{"compound": "Si3N4 (amorphous, 4.3 NH2 + 4.3 NH per nm²)", "system": "C atom (in C6H18HfN3; bonded to 3 H and N; one of 6 alike) of the adsorbed product of the step N-H* + Hf(NMe2)4 → N-Hf(NMe2)3* + HNMe2, adsorbate coverage of 0.86 per nm²", "method": "r²SCAN on r²SCAN+rVV10 geometries", "remark": "one small patch, and a learned potential made the glass; the surface is metastable, as it has a lower form; the product may have lower forms", "ground-state q_Bader(C) [e]": 0.40, "Q_Bader of C (final state, incl. core-hole charge) [e]": -0.76, "number of electrons gained by the adsorbate on core-hole formation from Bader analysis, which overestimates the charge transfer": 0.15, "CLS_max − CLS_min for C 1s over like atoms (initial state) [eV]": 0.35}
{"compound": "Si(100)-(2×1):H,OH with one of each on every dimer and all OH along the same edge of the row", "system": "C atom (bonded to 3 H and N; one of 8 alike) of intact adsorbed Zr(NMe2)4, adsorbate coverage of 0.85 per nm²", "method": "r²SCAN on r²SCAN+rVV10 geometries", "remark": "at best metastable, as a reacted form is lower", "ground-state q_Bader(C) [e]": 0.51, "Q_Bader of C (final state, incl. core-hole charge) [e]": -0.78, "number of electrons gained by the adsorbate on core-hole formation from Bader analysis, which overestimates the charge transfer": 0.09, "CLS_max − CLS_min for C 1s over like atoms (initial state) [eV]": 0.29}
{"compound": "bare α-Al2O3(0001)", "system": "C atom (bonded to H, 2 C and Ru; one of 10 alike) of intact adsorbed RuCp2, coverage 0.73 per nm²", "method": "r²SCAN on r²SCAN+rVV10 geometries", "ground-state q_Bader(C) [e]": -0.14, "Q_Bader of C (final state, incl. core-hole charge) [e]": -1.24, "number of electrons gained by the adsorbate on core-hole formation from Bader analysis, which overestimates the charge transfer": 0.09, "CLS_max − CLS_min for C 1s over like atoms (initial state) [eV]": 0.43}
{"compound": "gaseous triethylgallium (GaEt3)", "system": "C atom (bonded to 3 H and C; one of 3 alike), isolated molecule", "method": "r²SCAN on r²SCAN+rVV10 geometries", "ground-state q_Bader(C) [e]": -0.02, "Q_Bader of C (final state, incl. core-hole charge) [e]": -1.08}
{"compound": "clean monoclinic HfO2(-111) surface", "system": "C atom (bonded to H, 2 C and Ru; one of 7 alike) of intact adsorbed Ru(EtCp)2, adsorbate coverage of 0.76 per nm²", "method": "r²SCAN on r²SCAN+rVV10 geometries", "ground-state q_Bader(C) [e]": -0.14, "Q_Bader of C (final state, incl. core-hole charge) [e]": -1.23, "number of electrons gained by the adsorbate on core-hole formation from Bader analysis, which overestimates the charge transfer": 0.10, "CLS_max − CLS_min for C 1s over like atoms (initial state) [eV]": 0.27}
{"compound": "clean (001)-oriented C54 TiSi2 surface", "system": "C atom (bonded to 3 F and C; C-F 1.32 to 1.41 Å, C-C 1.52 Å) of intact adsorbed hexafluoroacetylacetone (enol), adsorbate coverage of 0.64 per nm²", "method": "r²SCAN on r²SCAN+rVV10 geometries", "remark": "the thin slab distorts; the surface is metastable, as it has a lower form", "ground-state q_Bader(C) [e]": 1.75, "Q_Bader of C (final state, incl. core-hole charge) [e]": 0.74, "number of electrons gained by the adsorbate on core-hole formation from Bader analysis, which overestimates the charge transfer": 0.69}
{"compound": "bare Mo(110)", "system": "C atom (in CO; bonded to O, and to 3 Mo of the surface) of the adsorbed product of the step W(CO)6 → W(CO)5* + CO*, coverage 0.89 per nm²", "method": "r²SCAN on r²SCAN+rVV10 geometries", "remark": "the product may have lower forms", "ground-state q_Bader(C) [e]": 0.04, "Q_Bader of C (final state, incl. core-hole charge) [e]": -0.54, "number of electrons gained by the adsorbate on core-hole formation from Bader analysis, which overestimates the charge transfer": 1.11}
{"compound": "silanol-terminated SiO2 (α-cristobalite, (101) face) with 4.9 single ≡Si–OH sites per nm²", "system": "C atom (in C16H41N4Nb; bonded to 2 H, N and C; C-N 1.50 Å, C-C 1.51 Å) of reacted Nb(NtBu)(NEt2)3 (turned into C16H41N4Nb (with H2 from the slab, on O)), adsorbate coverage of 0.61 per nm²", "method": "r²SCAN on r²SCAN+rVV10 geometries", "remark": "other products may be lower", "ground-state q_Bader(C) [e]": 0.32, "Q_Bader of C (final state, incl. core-hole charge) [e]": -0.80, "number of electrons gained by the adsorbate on core-hole formation from Bader analysis, which overestimates the charge transfer": 0.08}
{"compound": "bare Ru(0001) surface", "system": "C atom (in C10H10ClHf; bonded to H, 2 C and Hf, and to Ru of the surface; one of 2 alike) of reacted HfCp2Cl2 (split into C10H10ClHf (on Ru) and Cl (on Ru)), adsorbate coverage of 0.99 per nm²", "method": "r²SCAN on r²SCAN+rVV10 geometries", "remark": "other products may be lower", "ground-state q_Bader(C) [e]": -0.33, "Q_Bader of C (final state, incl. core-hole charge) [e]": -1.27, "number of electrons gained by the adsorbate on core-hole formation from Bader analysis, which overestimates the charge transfer": 0.73, "CLS_max − CLS_min for C 1s over like atoms (initial state) [eV]": 0.25}
{"compound": "bare Rh(111) surface", "system": "C atom (bonded to 3 H and N; one of 8 alike) of intact adsorbed Sn(NMe2)4, adsorbate coverage of 1.01 per nm²", "method": "r²SCAN on r²SCAN+rVV10 geometries", "remark": "partly dissociated, with a bond stretched by over 18%; at best metastable, as a reacted form is lower", "ground-state q_Bader(C) [e]": 0.43, "CLS_max − CLS_min for C 1s over like atoms (initial state) [eV]": 0.52}
{"compound": "bare (110) face of RuAl", "system": "C atom (in C4H10AlO; bonded to H, O and 2 C) of reacted AlMe2(OiPr) (split into C4H10AlO (on Al and Ru) and CH3 (on Ru)), adsorbate coverage of 1.00 per nm²", "method": "r²SCAN on r²SCAN+rVV10 geometries", "remark": "other products may be lower", "ground-state q_Bader(C) [e]": 0.55, "Q_Bader of C (final state, incl. core-hole charge) [e]": -0.57, "number of electrons gained by the adsorbate on core-hole formation from Bader analysis, which overestimates the charge transfer": 0.51}
{"compound": "bare Cu(111) surface", "system": "C atom (bonded to H and 2 C; one of 5 alike) of intact adsorbed PhSH, adsorbate coverage of 1.14 per nm²", "method": "r²SCAN on r²SCAN+rVV10 geometries", "ground-state q_Bader(C) [e]": -0.04, "Q_Bader of C (final state, incl. core-hole charge) [e]": -1.26, "number of electrons gained by the adsorbate on core-hole formation from Bader analysis, which overestimates the charge transfer": 0.71, "CLS_max − CLS_min for C 1s over like atoms (initial state) [eV]": 0.24}
{"compound": "bare Co(0001) surface", "system": "C atom (in C4H4S; bonded to H and 2 C, and to Co of the surface; C-C 1.43 to 1.45 Å, C-surface Co 2.30 Å) of reacted thiophene (rearranged), adsorbate coverage of 1.19 per nm²", "method": "r²SCAN on r²SCAN+rVV10 geometries", "remark": "other products may be lower", "ground-state q_Bader(C) [e]": -0.15, "Q_Bader of C (final state, incl. core-hole charge) [e]": -1.22, "number of electrons gained by the adsorbate on core-hole formation from Bader analysis, which overestimates the charge transfer": 0.85}
{"compound": "4H-carborundum", "space_group": "P6_3mc", "system": "tungsten in an interstitial position, 4H phase, in the +2 charge state", "method": "DFT-r2SCAN", "Bader charge of one C atom 2.4 Å from the defect center [e]": -2.59, "2-atom average of the Si net atomic charge (Bader) at 2.5 Å from the defect center [e]": 2.71, "Bader charge of one Si atom 2.7 Å from the defect center [e]": 2.74, "2-atom average of the Si net atomic charge (Bader) at 3.6 Å from the defect center [e]": 2.74, "Bader charge of one C atom 3.6 Å from the defect center [e]": -2.73}
{"compound": "gaseous cyclopentadiene (CpH)", "system": "C atom (bonded to H and 2 C; C-C 1.35 to 1.49 Å; one of 2 alike), one molecule in free space", "method": "r²SCAN on r²SCAN+rVV10 geometries", "ground-state q_Bader(C) [e]": 0.06, "Q_Bader of C (final state, incl. core-hole charge) [e]": -1.18}
{"compound": "cubic aluminium nitride", "space_group": "F-43m", "system": "carbon replacing nitrogen at the intrinsic stacking fault on the (111) plane, defect charge of -1", "method": "r²SCAN (VASP)", "Bader charge of C at the site nearest the fault plane [e]": -3.0, "closest carbon–aluminum contact at the position nearest the plane of the fault [Å]": 1.884, "off-site shift Δr(C) at the site closest to the fault [Å]": 0.02, "Bader charge of C far from the fault [e]": -2.9, "shortest nearest-neighbour distance d(C–Al) at a site remote from the fault [Å]": 1.890, "distance of the C atom from its ideal site in the bulk-like region far from the fault [Å]": 0.01}
{"compound": "cubic indium(III) phosphide", "space_group": "F-43m", "system": "C substituting for In at the (111) coherent twin boundary, twinned by rotation, not reflection, net charge +1", "method": "r²SCAN (VASP)", "Bader charge of C at the site nearest the fault plane [e]": -0.9, "closest carbon–phosphorus contact at the position nearest the plane of the fault [Å]": 1.991, "off-site shift Δr(C) at the site closest to the fault [Å]": 0.02, "Bader charge of C far from the fault [e]": -0.9, "shortest nearest-neighbour distance d(C–P) at a site remote from the fault [Å]": 1.987, "distance of the C atom from its ideal site in the bulk-like region far from the fault [Å]": 0.01}
{"compound": "adsorbate-free cubic-phase TaN(100) with structural distortion", "system": "C atom (bonded to 3 H and N; one of 2 alike) of intact adsorbed SiMe3(NMe2), adsorbate coverage of 0.65 per nm²", "method": "r²SCAN on r²SCAN+rVV10 geometries", "remark": "the thin slab distorts; the surface is metastable, as it has a lower form; at best metastable, as a reacted form is lower", "ground-state q_Bader(C) [e]": 0.30}
{"compound": "bare Ir(111)", "system": "C atom (bonded to 3 H and N; one of 8 alike) of intact adsorbed Ti(NMe2)4, coverage 0.98 per nm²", "method": "r²SCAN on r²SCAN+rVV10 geometries", "ground-state q_Bader(C) [e]": 0.28, "Q_Bader of C (final state, incl. core-hole charge) [e]": -0.81, "number of electrons gained by the adsorbate on core-hole formation from Bader analysis, which overestimates the charge transfer": 0.58, "CLS_max − CLS_min for C 1s over like atoms (initial state) [eV]": 0.20}
{"compound": "bare wurtzite ZnO(10-10) surface", "system": "C atom (in C4H12HfN2; bonded to 3 H and N; C-N 1.47 Å; one of 3 alike) of the adsorbed product of the step Hf(NMe2)3* → Hf(NMe2)2* + NMe2* (earlier: Hf(NMe2)4 dissociates at its bond to NMe2), adsorbate coverage of 0.75 per nm²", "method": "r²SCAN on r²SCAN+rVV10 geometries", "remark": "the product may have lower forms", "ground-state q_Bader(C) [e]": 0.34, "Q_Bader of C (final state, incl. core-hole charge) [e]": -0.77, "number of electrons gained by the adsorbate on core-hole formation from Bader analysis, which overestimates the charge transfer": 0.22, "CLS_max − CLS_min for C 1s over like atoms (initial state) [eV]": 0.17}
{"compound": "gaseous tetrakis(ethylmethylamido)tin (Sn(NEtMe)4)", "system": "C atom (bonded to 3 H and N; one of 4 alike), isolated molecule", "method": "r²SCAN on r²SCAN+rVV10 geometries", "ground-state q_Bader(C) [e]": 0.42, "Q_Bader of C (final state, incl. core-hole charge) [e]": -0.75, "CLS_max − CLS_min for C 1s over like atoms (initial state) [eV]": 0.18}